Calculated properties

* intermediate of the gas-phase reaction Hf(CH3O)3Cp + cyclo[OSiH2OSiH2] → Hf(OSiH2OSiH2OCH3)(CH3O)2Cp, singlet, with both the old and the new bonds; second reactant: a molecular model of a siloxane ring of two Si; surface modeled: silica: PW6B95-D3(BJ)//ωB97X-D3(BJ) (remark: not checked against measurements) H − H(separated reactants) at 298 K -109.8 kJ mol⁻¹
* pre-reaction complex in the gas-phase reaction of HF with cyclo[OSiH₂OSiH₂] to give HOSiH₂OSiH₂F, singlet; second reactant: a molecular model of a siloxane ring of two Si; surface modeled: silica: PW6B95-D3(BJ)//ωB97X-D3(BJ) (remark: not checked against measurements) H − H(separated reactants) at 298 K -29.1 kJ mol⁻¹